| compound | space group | method | result |
|---|---|---|---|
| MgNiIn | Fddd | DFT (r2SCAN) | ΔE_f -0.22 eV per atom |
| CaAgZnSn2 | I-4m2 | DFT (r2SCAN) | ΔE_f -0.31 eV per atom |
| Y5In3S | P6_3/mcm | DFT (r2SCAN) | D(E_F) 0.65 per eV per atom |
| Zr2AlSi2 | C2/c | DFT (r2SCAN) | average Bader volume per Zr atom 15.1 Å^3; average Bader volume per Al atom 11.0 Å^3; average Bader volume per Si atom 21.9 Å^3 |
| C7H8Br2 | P-1 | r2SCAN+rVV10 | computed energy gap 1.94 eV |
| MgPtAg | C2/m | DFT (r2SCAN) | average Bader volume per Mg atom 5.4 Å^3; average Bader volume per Pt atom 25.4 Å^3; average Bader volume per Ag atom 18.1 Å^3 |
| RbMgUBr6 | P-31c | hybrid DFT (HSE06) | computed minimum direct band gap 3.03 eV |
| Gd2MoO3(SeO3)3 | P-1 | DFT (r2SCAN) | average electron effective mass 9.90 m0 |